Simulation summary

RPBE-D3//r2SCAN+rVV10 predicts that EtOH adsorbed on α-cristobalite SiO2(101) with 2.4 OSiMe3 and 2.4 OH per nm² (molecularly adsorbed at 0.61 per nm²) (remark: not checked against measurements; one of several forms of this termination) has an adsorption energy, negative when adsorption is favourable of -0.67 eV.